First-principles data

[PET-MAD-S 1.6 (machine-learned potential)] triclinic Ag4Au3Pt (P-1), neutral silver monovacancy (VAg) (next to 6 Ag, 5 Au and 1 Pt), 32-atom supercell, referenced to the pure elements: ΔE_f = 0.73 eV
[PET-MAD-S 1.6 (machine-learned potential)] orthorhombic FrNa2P (Pmmn), neutral sodium interstitial (Na(i)), 32-atom supercell, referenced to the pure elements: ΔE_f = 1.19 eV
[DFT (PBEsol)] HfSn3O8 (Immm), neutral H interstitial, 24-atom cell, from the pure elements: ΔE_f = 0.89 eV
[SOGGA] trigonal Ba3FeO9Sn2 (P-3m1), neutral barium monovacancy (VBa) (site 1 of 2), 30-atom supercell, referenced to the pure elements (remark: doubtful: it includes the strain energy of another functional's geometry): ΔE_f = 8.51 eV
[r2SCAN meta-GGA] orthorhombic Ca2O4Ti (Fddd), neutral calcium monovacancy (VCa), 28-atom supercell, referenced to the pure elements: ΔE_f = 10.23 eV
[r2SCAN meta-GGA] tetragonal PbPt5Si (P4/mmm), neutral platinum-on-silicon antisite (PtSi), 28-atom supercell, referenced to the pure elements: ΔE_f = 4.11 eV
[PET-OMat-S+D3(BJ) (machine-learned potential)] hexagonal ordered W0.25Mo0.75S2 (P-6m2), neutral molybdenum monovacancy (VMo) (site 2 of 2), 48-atom supercell, referenced to the pure elements: ΔE_f = 6.64 eV
[vdW-DF-cx] Sr2ZrTiO6 (C2/m), neutral Ti-on-Zr antisite, 40-atom cell, from the pure elements (remark: doubtful: it includes the strain energy of another functional's geometry): ΔE_f = 0.68 eV
[DFT (PBEsol)] monoclinic ordered In0.5Al0.5As0.25Sb0.75 (Pm), neutral arsenic-on-aluminum antisite (AsAl) (next to 1 As and 3 Sb), 32-atom supercell, referenced to the pure elements: ΔE_f = 1.43 eV
[DFT-LDA] rhombohedral ordered GeS0.5Se0.25Te0.25 (R3m), neutral sulfur-on-selenium antisite (SSe), 32-atom supercell, referenced to the pure elements (remark: doubtful: it includes the strain energy of another functional's geometry): ΔE_f = -0.08 eV
[optB88-vdW] monoclinic BaF5La (C2/c), neutral fluorine monovacancy (VF) (3-fold site), 28-atom supercell, referenced to the pure elements (remark: doubtful: it includes the strain energy of another functional's geometry): ΔE_f = 6.89 eV
[HSE06 hybrid DFT] trigonal Ga6P5Sb (P3m1), neutral antimony monovacancy (VSb), 48-atom supercell, referenced to the pure elements (remark: doubtful: it includes the strain energy of another functional's geometry): ΔE_f = 1.66 eV
[r2SCAN meta-GGA] orthorhombic N2Ti4Zn (Cmcm), neutral zinc monovacancy (VZn), 42-atom supercell, referenced to the pure elements: ΔE_f = 1.69 eV
[optB88-vdW] cubic NNbTi3 (Pm-3m), neutral nitrogen monovacancy (VN), 35-atom supercell, referenced to the pure elements (remark: doubtful: it includes the strain energy of another functional's geometry): ΔE_f = 4.60 eV
[r²SCAN+D3(BJ)-ATM] SrCuTeO6 (P312), neutral H interstitial, 27-atom cell, from the pure elements (remark: doubtful: it includes the strain energy of another functional's geometry): ΔE_f = -2.06 eV
[DFT (PBEsol)] rhombohedral NiRh4Si2 (R-3m), neutral silicon-on-nickel antisite (SiNi), 28-atom supercell, referenced to the pure elements: ΔE_f = -1.97 eV
[MACE-MPA-0 (machine-learned potential)] rhombohedral Al4IrNi2Ru (R-3m), neutral aluminum-on-iridium antisite (AlIr), 32-atom supercell, referenced to the pure elements: ΔE_f = 2.41 eV
[PET-OMat-S (machine-learned potential)] orthorhombic SbZr (Cmcm), neutral hydrogen interstitial (H(i)), 36-atom simulation cell, Sb-rich chemical potentials: ΔE_f = -0.79 eV
[DFT (PBEsol)] tetragonal ordered KLiSe0.5Te0.5 (P4mm), neutral tellurium-on-selenium antisite (TeSe), 48-atom supercell, referenced to the pure elements: ΔE_f = 0.40 eV
[HSE06 hybrid DFT] Ba2In3Ga4Sn (P-4m2), neutral In-on-Ga antisite (site 3 of 3), 30-atom cell, from the pure elements (remark: doubtful: it includes the strain energy of another functional's geometry): ΔE_f = 0.13 eV
[rVV10] triclinic CdHg5S6 (P1), neutral mercury monovacancy (VHg) (site 3 of 3), 24-atom supercell, referenced to the pure elements: ΔE_f = 2.35 eV
[DFT-LDA] monoclinic ordered Ga0.75Al0.25P0.5As0.5 (Pm), neutral lithium interstitial (Li(i)), 32-atom supercell, referenced to the pure elements (remark: doubtful: it includes the strain energy of another functional's geometry): ΔE_f = 0.31 eV
[PBEsol+D3] triclinic Al7Cu (P1), neutral aluminum monovacancy (VAl) (next to 8 Al and 4 Cu), 32-atom simulation cell, Al-rich chemical potentials (remark: doubtful: it includes the strain energy of another functional's geometry): ΔE_f = 0.77 eV
[r2SCAN meta-GGA] cubic C4Hf3V (Pm-3m), neutral vanadium monovacancy (v(V)), 32-atom supercell, referenced to the pure elements: ΔE_f = 5.16 eV